DFT results

Task: estimate the SevenNet-l3i5 (machine-learned potential) result for Al$_2$PbZrO$_6$ (R3) (R3-type order, 54% pairs of dissimilar atoms).
Answer: energy difference ΔE with respect to the R3 arrangement having 100% dissimilar-atom pairs 8.853 meV atom⁻¹

Q: What does HSE06 hybrid DFT give for LiSc$_2$BiO$_6$ (R3) (R3-type order, 75% pairs of dissimilar atoms)?
A: The energy difference ΔE with respect to the R3 arrangement having 100% dissimilar-atom pairs is -15.33 meV atom⁻¹.

Q: What does RPA@r2SCAN give for KScBi2O6 (R3) (R3 order with 25% unlike pairs)?
A: The energy difference ΔE with respect to the R3 arrangement having 100% dissimilar-atom pairs is -44.60 meV atom⁻¹.

Q: What does MACE-MPA-0 (machine-learned potential) give for Mg$_2$LaBiO$_6$ (R3) (R3-type order, 62% pairs of dissimilar atoms)?
A: The energy difference ΔE with respect to the R3 arrangement having 100% dissimilar-atom pairs is 48.62 meV atom⁻¹.

Q: What does r2SCAN meta-GGA give for SnZnGe$_2$O$_6$ (R3) (R3-type order, 58% pairs of dissimilar atoms)?
A: The energy difference ΔE with respect to the R3 arrangement having 100% dissimilar-atom pairs is 1.059 meV atom⁻¹.

Task: estimate the HSE06 hybrid DFT result for NaLu2NbO6 (R3) (R3 order with 75% unlike pairs).
Answer: energy difference ΔE with respect to the R3 arrangement having 100% dissimilar-atom pairs -9.631 meV atom⁻¹

Q: What does HSE06 hybrid DFT give for NaBi2TaO6 (R3) (R3 order with 50% unlike pairs)?
A: The energy difference ΔE with respect to the R3 arrangement having 100% dissimilar-atom pairs is 30.88 meV atom⁻¹.

Q: What does DFT (PBEsol) give for Na$_2$MgHgF$_6$ (R3) (R3-type order, 77% pairs of dissimilar atoms)?
A: The energy difference ΔE with respect to the R3 arrangement having 100% dissimilar-atom pairs is -1.543 meV atom⁻¹.

Q: What does SevenNet-0 (machine-learned potential) give for RhFeNi2O6 (R3) (R3 order with 75% unlike pairs)?
A: The energy difference ΔE with respect to the R3 arrangement having 100% dissimilar-atom pairs is 3.957 meV atom⁻¹.

Task: estimate the r2SCAN+rVV10 result for MgSnSi$_2$O$_6$ (R-3) (R3-type order, 75% pairs of dissimilar atoms).
Answer: energy difference ΔE with respect to the R3 arrangement having 100% dissimilar-atom pairs 20.50 meV atom⁻¹

Task: estimate the PET-OMAD-S (machine-learned potential) result for LiNaPb2Cl6 (R3) (R3 order with 12% unlike pairs).
Answer: energy difference ΔE with respect to the R3 arrangement having 100% dissimilar-atom pairs 27.33 meV atom⁻¹

Task: estimate the HSE06 hybrid DFT result for KScIn$_2$Br$_6$ (R3) (R3-type order, 80% pairs of dissimilar atoms) (remark: doubtful: a label or description may not fit the structure that was computed).
Answer: energy difference ΔE with respect to the R3 arrangement having 100% dissimilar-atom pairs 0.623 meV atom⁻¹

Q: What does HSE06 hybrid DFT give for ZnAl$_2$SnO$_6$ (R3) (R3-type order, 77% pairs of dissimilar atoms)?
A: The energy difference ΔE with respect to the R3 arrangement having 100% dissimilar-atom pairs is 4.749 meV atom⁻¹.

Q: What does HSE06 hybrid DFT give for Mg$_2$YAsO$_6$ (R3) (R3-type order, 54% pairs of dissimilar atoms)?
A: The energy difference ΔE with respect to the R3 arrangement having 100% dissimilar-atom pairs is -31.44 meV atom⁻¹.

Task: estimate the PET-OMat-S (machine-learned potential) result for MnCr2GeS6 (R3) (R3 order with 25% unlike pairs).
Answer: energy difference ΔE with respect to the R3 arrangement having 100% dissimilar-atom pairs -2.470 meV atom⁻¹

Q: What does PET-OMat-S (machine-learned potential) give for CdCr$_2$VO$_6$ (R3) (R3-type order, 75% pairs of dissimilar atoms)?
A: The energy difference ΔE with respect to the R3 arrangement having 100% dissimilar-atom pairs is 9.013 meV atom⁻¹.